Computed values

[r2SCAN-D4//PBE0-D3(BJ)] gas-phase reaction InH2(NEtMe) → InH + HNEtMe (remark: not checked against measurements): one-step activation enthalpy at 298 K = 170.9 kJ/mol